First-principles data

DD-r2SCANH predicts that RbTl2TaSe4 (I-42m) has a calculated minimum direct band gap of 3.259 eV.

PET-OMAD-S (machine-learned potential) predicts that CaMgMo2N6 (P1) (+2% biaxial strain parallel to (010)) has an elastic strain energy of 4.471 meV per atom and a ⟨σ∥⟩ (tension positive) of 2.422 GPa.

PET-OMat-S (machine-learned potential) predicts that NbAg3 (P4/nmm) (uniaxially strained by -0.5% along [001]) has an atomic volume of 17.9 Å³/atom.

r2SCAN+rVV10 gives Sc2SeTe2 (R-3m) a Voigt–Reuss–Hill shear modulus of 21.79 GPa, a Young's modulus E in the Hill approximation of 53.47 GPa, a c11 of 88.34 GPa, a c12 of 20.96 GPa and a c13 of 12.38 GPa.

DFT (LDA) gives Zn3Cd3Se5Te (C2/m) a N(E) within ~0.4 eV of EF of 0.276 states/eV per atom.

MS1 gives Ir4Zn3Si (I4/mmm) a N(E) within ~0.2 eV of EF of 0.241 states/eV per atom.

vdW-DF-cx predicts that V4C3 (R-3m) has a N(E) within ~0.2 eV of EF of 0.481 states/eV per atom.

BEEF-vdW gives Cd2GeSiAs4 (P1) (on the lattice of Hg2GeSiAs4) a N(E) within ~0.4 eV of EF of 0.213 states/eV per atom.

DFT (LDA) gives C4H5N3O2 (P1) a hole effective mass mh* harmonically averaged over directions of 1.732 m_0.

DFT-r2SCAN predicts that Pb4Hg3S6Se (R3m) (lattice fixed to that of Cd4Hg3S6Se) (remark: doubtful: the gap is so narrow that the bands may be inverted) has an effective mass of electrons of 0.71 m_0.

PET-OMat-S (machine-learned potential) predicts that Co2Hf3Ge4 (C2/m) has a min. optical phonon freq. at Γ (imag. as negative) of 60.83 1/cm.

DFT-PBEsol predicts that CuPS2 (R3m) has a ΔHf of -0.06 eV atom⁻¹.